Within r2SCAN, LaOsGe3 (space group I4mm) is found to have a formation energy per atom of -0.56 eV per atom.
Within r2SCAN, Zr3Au2In (space group P4/mmm) is found to have a formation energy per atom of -0.51 eV per atom.
Within r2SCAN+D3(BJ)-ATM, Hg3ZnSeS2Te (space group No. 8) is found to have a formation energy per atom of -0.36 eV per atom.
SnPbS2 (space group No. 6) was studied in rev-vdW-DF2, where its formation energy per atom equals -0.62 eV per atom.
RbNaMgO2 (space group No. 15) was studied in MACE-MPA-0 (machine-learned potential), where its formation energy per atom equals -1.86 eV per atom.
delafossite ScCuO2 (space group No. 166) was studied in RPA@r2SCAN, where its formation energy per atom equals -2.64 eV per atom.
Within PBEsol, ZrPtGe (space group No. 186) is found to have a formation energy per atom of -1.01 eV per atom.
InMnGaF6 (space group No. 149) was studied in HSE06, where its formation energy per atom equals -2.59 eV per atom.